## MgPdO3 (R3c)
DFT-r2SCAN results
heat of formation: -1.50 eV per atom

## Rh2Ir (#63)
DFT-r2SCAN results
magnetic moment: 0.00 μB/atom

## LiZnInAsP (#156)
DD-r²SCANH with spin-orbit coupling results
calculated band gap: 1.10 eV

## MnCoP4 (P21212)
DFT-r2SCAN results
shear elastic modulus: 154 GPa
elastic modulus: 360 GPa